crystal, symmetry, theory, result
Ag4Au3Sr2, Fmmm, MACE-MPA-0 (machine-learned potential), ΔEf -0.36 eV atom⁻¹
TlMgO6Cl, P312, PBEsol, electronic DOS in a window of about ±0.2 eV centered on the Fermi energy 0.512 states/eV per atom; G_Hill 32.98 GPa; Young's modulus E in the Hill approximation 90.29 GPa; C11 215.7 GPa; C12 109.0 GPa; C13 56.92 GPa